Q: What does r2SCAN+rVV10 give for the band of the rock of CH3 bonded to Ga (mixed with the motion of the slab's own bonds; 4 modes per cell) at the reacting site after the step O-SiMe3* + GaMe3 → O-GaMe2* + SiMe4 (earlier: SiMe3(NMe2) binds at O-H and loses NMe2 as HNMe2) on α-cristobalite SiO2(101) with 4.9 single silanols per nm² (1.6 nm² cell) (remark: such values missed their lab check in r2SCAN+rVV10; the product may have lower forms; less sure, as it couples to atoms that were held)?
A: The harmonic wavenumber (intensity-weighted mean) is 737 cm-1 and the harmonic wavenumber with D in place of H is 601 cm-1.